I-exchanged Si(100)-(2×1):H (one H per dimer atom) with 6.8 H per nm² converted to I, removal of one surface atom as SiI4(g), cell area 1.18 nm² by r2SCAN+rVV10 (remark: not checked against measurements; an upper bound) -> energy cost of removal at the easiest site found, with any ligands abstracted from the surface 6.06 eV
aqueous cleavage of the Si-O bond of Si(CH3)3-OSi(OH)3 (a cluster model of a silylated oxide or low-k film) by water (helped by HF), microsolvated by 3 additional H2O, c(etchant) = 1 mol/L, direct path without an adduct by r2SCAN-D4/SMD//B3LYP-D4 (remark: this method missed its lab check) -> G(reactant complex) − G(separated reactants) at 25 °C 11.8 kJ mol⁻¹, Gibbs energy of the transition state relative to the separated reactants (Si-O forms, Si-O breaks and H transfer, 25 °C) 103.3 kJ/mol, Gibbs free energy change from the separated reactants to the product complex at 25 °C 27.4 kJ mol⁻¹
dissociation of adsorbed CCCC into 2 adsorbed C2 on Ir(211) by rev-vdW-DF2 (remark: this method missed its lab check) -> activation energy (E_a) relative to the adsorbed reactant state 0.73 eV
clean Co(0001) surface, surface Co atom (bonded to H and 9 Co, and to Si of the adsorbate; 0.1 Å above the adsorbate-free surface's top heavy atom; one of 3 alike) beside reacted SiH3(NiPr2) (split into C6H15NSi (on Co) and 2 × H (on Co)), surface coverage 1.19 nm⁻² by r2SCAN ΔSCF on r2SCAN+rVV10 geometries (remark: its lab check passed, but had no case like this; other products may be lower; about the mean of a spin-split line) -> Co 2p3/2 binding energy shift relative to the substrate peak -0.04 eV, Co 2p3/2 initial-state shift vs. the substrate line -0.15 eV, Co 2p3/2 core-level shift from the substrate line (final-state part only) 0.11 eV
zinc-blende gallium arsenide, Fe at the Ga position (FeGa), neutral charge state, spin magnetic moment 5 μ_B by r²SCAN -> isotropic on-site force constant of Fe 9.1 eV/Å²
AlTa3C2 MAX phase by r²SCAN (remark: not checked against measurements) -> A_FS (sum of spin-up and spin-down) 3.90 Å⁻², v_F (Fermi-surface average) 4.92 ×10⁵ m/s, N(E_F) 0.0666 states/(eV atom)
the fifth transition state in the aqueous cleavage of the Si-N bond of Si(NHSiH3)2(NH2)-NH2 (a cluster model of silicon nitride) by water (helped by H3PO4), 3 further explicit waters, etchant at 1 mol/L, associative path; at this point: Si-O breaks by ωB97M-V/SMD//B3LYP-D4 -> WBI of the Si–N bond to the leaving group 0.50, charge of the central Si in Knizia's intrinsic atomic orbital scheme 1.72 e, net atomic charge of the leaving N from IAO population analysis -0.74 e
monoclinic polymorph of Hf0.5Zr0.5O2 (space group P21/c), polar-phase (001) in-plane lattice, ε_∥ = -2%, this phase in its lowest-energy epitaxial orientation, single quasirandom Hf16Zr16O64 supercell by HSE06 on r2SCAN+rVV10 geometries (remark: not checked against measurements) -> energy referenced to the polar Pca21 film -52.9 meV per formula unit
anatase titanium dioxide, W at an interstitial site (W_i), optimal growth conditions for doping, W at 0 eV on a chemical-potential scale where the pure element is 0 by r2SCAN with HSE06 band edges (remark: a lower state may be missing; not checked against measurements) -> formation energy in the +4 charge state with the Fermi level at the valence band maximum -10.57 eV, formation energy in the +3 charge state with the Fermi level at the valence band maximum -7.40 eV, formation energy in the +2 charge state with the Fermi level at the valence band maximum -4.30 eV
the gas-phase reaction Fe(iPrCp)2 → Fe(iPrCp) + iPrCp by CCSD(T)//PBE0-D3(BJ) (remark: not checked against measurements; a ground state's spin is unsure) -> ΔH_diss(298 K) of the bond 498.1 kJ mol⁻¹
amorphous HfO2 with 6.7 OH per nm², reaction O-[C4H12NSi]* + Hf(NMe2)4 → O-Hf(NMe2)3* + [C4H12NSi]NMe2 (Hf(NMe2)4 = tetrakis(dimethylamido)hafnium) at a full inhibitor layer of bis(dimethylamino)dimethylsilane (bound by SiMe2(NMe2)2 + H* → SiC4H12N* + C2H7N; 1.7 per nm²), 1.19 nm² cell by ωB97M-V//r2SCAN+rVV10 (remark: not checked against measurements; one patch of a glass that a learned potential made; other bonds change too) -> adsorbed-product state energy with respect to the isolated reactants -0.23 eV, energy of the separated products relative to the separated reactants -0.40 eV
the gas-phase dissociative electron attachment e⁻ + Sn(iPr)(NMe2)3 → Sn(iPr)(NMe2)2⁻ + NMe2 by ωB97M-V//ωB97X-D3(BJ) (remark: not checked against measurements) -> 0 K thermochemical threshold energy 0.51 eV
gaseous Ta(NMe2)3, name: tris(dimethylamido)tantalum by PBE0-D3(BJ)//ωB97X-D3(BJ) -> ΔE(singlet → triplet) excluding zero-point energy 0.17 eV
alpha-alumina, vacancy–Be complex (VAl–BeAl), in the most stable geometry along its diffusion pathway by PBEsol (remark: the pair may not be bound; a rival form or path lies close; not checked against measurements) -> minimum principal component of the elastic dipole tensor, charge state -4, Fermi level at the valence band maximum (positive for expansion) -1.7 eV, elastic dipole P_mid (intermediate eigenvalue, positive for outward expansion of the crystal), charge -4, E_F = VBM 15.2 eV, most positive principal value of the elastic dipole tensor for charge state -4, Fermi level pinned at the VBM (positive for an expansive defect) 19.0 eV
amorphous In-Zn-O with In:Zn = 1:3, O atom (bonded to 2 In and 2 Zn; 3.39 Å from the defect) at an O vacancy holding one H (charge -1; as H on metal; the missing O was bonded to 4 Zn; nearest metals Zn at 1.3 Å, Zn at 1.7 Å, Zn at 1.7 Å, Zn at 2.8 Å and In at 3.3 Å) by r²SCAN (remark: not checked against measurements; a learned potential made the glass; it may ionize in a larger cell; metals trap two of the electrons, and in HSE06 such forms are almost never as stable as charge +1; includes a lasting rearrangement of the glass; without the cell's charged background, about 0.2 eV higher per unit of positive charge; with the core hole its sign may differ) -> initial-state O 1s binding energy relative to the average for oxygen in the defect-free film -0.03 eV, initial-state chemical shift of the O 1s XPS binding energy from the same atom's defect-free value -0.01 eV
the gas-phase dissociative ionization e⁻ + GaBr3(OMe2) → GaBr2(OMe2) + Br⁺ + 2 e⁻ by r2SCAN-D4//ωB97X-D3(BJ) (remark: not checked against measurements) -> 0 K thermochemical threshold energy 15.53 eV